Simulation summary

transition state for diffusion of P into the Ni-terminated δ-Ni2Si(100) surface, axes b < a < c, 1.9 P atoms/nm², between its most stable site on the surface and that up to 2.15 Å deep by rev-vdW-DF2 (remark: the saddle leads to a state with a displaced host atom) -> height of P relative to the top atomic plane of the clean surface 0.74 angstrom, distance between P and the closest Ni atom 2.10 angstrom, distance between P and the closest Si atom 2.37 angstrom, net Bader charge of P -0.31 e